Simulation summary

formula	symmetry	case	theory	d_min(N-Ta) [angstrom]	distance from N to the nearest ideal C lattice site (vacant) [angstrom]
ditantalum carbide	#164	bound N–vacancy pair, with the vacancy on the C site,, N in 6-fold Ta coordination	r2SCAN	2.19	0.00